r2SCAN+rVV10 predicts that a Ni adatom on Au(100) has an exchange-reaction energy with a surface atom of -0.038 eV. r2SCAN+rVV10 predicts that a Re adatom on Rh(100) (remark: the adatom is metastable, as it's lower once it enters or rearranges the surface; the program warned about an electronic state) has an exchange-reaction energy with a surface atom of -0.930 eV.